First-principles data

Calculations on a sheet of Y2CBr2 (space group R-3m) (3 layers) with DFT (LDA) yield an electron affinity χ of 5.11 eV.
Calculations on a (010)-oriented monoclinic Ag$_{2}$HgSiSe$_{3}$Te surface (space group Cm) (4.2 Å slab) with DFT-PBEsol yield an electron affinity χ of 3.98 eV.